Calculations on BaCaTiSnO6 (F-43m) with HSE06 (remark: doubtful: the cell and its end members may not have kept one structure) yield an energy of mixing from Ba2TiSnO6 and Ca2TiSnO6 in the Fm-3m structure of 13.18 meV/atom.